Computed values

formula  symmetry  system  experimental value  theory  remark  result
AlB3P2Sb2  Cmm2, no. 35  -  -  LAK  doubtful: the gap is so narrow that the bands may be crossed or inverted  calculated lowest direct bandgap 0.125 eV
RbKNaBi  F-43m, no. 216  -  -  DFT-LDA  -  calculated lowest direct bandgap 0.287 eV
BaCa3S4  Cmmm  +1.5% shear strain between [001] and [100]  -  mTASK  -  calculated lowest direct bandgap 4.077 eV
Sr4As2ClBr  P2/m, no. 10  -  -  WC  -  calculated lowest direct bandgap 1.218 eV
Mg4ZnS5  I-4m2, no. 119  -  -  HSE  -  calculated lowest direct bandgap 4.175 eV; hole conductivity effective mass (directional harmonic mean) 0.747 mₑ
Sr2CdI6  P-31m  at 1.5 GPa  -  HSE06+D3  -  calculated lowest direct bandgap 3.226 eV
cubic BaZrO3  -  -  smallest direct gap = 5.3 eV (cubic perovskite, Γ-Γ)  TASK  -  calculated lowest direct bandgap 4.629 eV
BS  P-3m1, no. 164  -  -  PBEsol0  -  calculated lowest direct bandgap 4.921 eV
RuAl2  Fddd, no. 70  -  -  evGW0@r2SCAN  -  calculated lowest direct bandgap 1.563 eV
GeSi5  I-4m2  -2.4% uniaxial strain along [001]  -  HSE  -  calculated lowest direct bandgap 0.849 eV
SnZnTe2  P3m1, no. 156  -  -  PBE0-1/3  -  calculated lowest direct bandgap 1.680 eV
InGa4P5  R3m  -  -  HSE  -  calculated lowest direct bandgap 1.976 eV; hole conductivity effective mass (directional harmonic mean) 0.285 mₑ